| Formula | Space group | System | Method | Remark | Result |
|---|---|---|---|---|---|
| GaBP2 | P3m1 | - | WC | - | cell volume per atom 15.6 Å³/atom |
| HfTaO4 | P4/nmm | at 10 GPa | r2SCAN meta-GGA | - | unit-cell edge length a 3.515 Å; c-axis lattice parameter 9.832 Å; theoretical density 11.57 g/cm^3; mean NN distance 2.140 Å; minimum first-shell coordination distance d_min of O 2.135 Å; d_max from O to its first coordination shell 2.492 Å |
| PbSn4O9 | C2, monoclinic | - | HSE12s | - | computed direct gap Eg,dir 4.328 eV; hole conductivity effective mass (directional harmonic mean) 2.362 m_0 |
| FePt6Zn | P4/mmm, tetragonal | - | WC | - | magnetic moment per atom 0.50 μB/atom |
| Ga2Al3NP4 | R3m | - | r2SCAN meta-GGA | - | computed direct gap Eg,dir 0.744 eV |
| Hf4Ru3Zn | P4/mmm | at 8 GPa | AM05 | - | electronic density of states near the Fermi level (within about 0.2 eV) 0.260 states/eV per atom |
| ThCr2Si2-type BaPd2As2 | I4/mmm, tetragonal | at a pressure of 3 GPa | r2SCAN meta-GGA | without LO-TO splitting | top zone-centre optical mode 181 cm^-1 |
| HfZrMoS6 | P312 | - | r2SCAN+D3(BJ) | doubtful: the cells may be in different spin or electronic states, so their differences needn't come from the stated change | cell volume per atom 20.5 Å³/atom |
| Sc2SiS | R-3m, rhombohedral | - | SCAN+rVV10 | - | cell volume per atom 19.0 Å³/atom |
| ScPt6Ag | P4/mmm | -0.8% biaxial strain in the (001) plane | HSE06 hybrid DFT | - | computed Eg 0.00 eV |
| LaSc3As4Se4 | Pm | - | r2SCAN meta-GGA | - | computed direct gap Eg,dir 0.645 eV |
| ScTiPd6 | P4/mmm, tetragonal | (001) plane strained biaxially by -1% | r2SCAN meta-GGA | - | cell volume per atom 15.2 Å³/atom |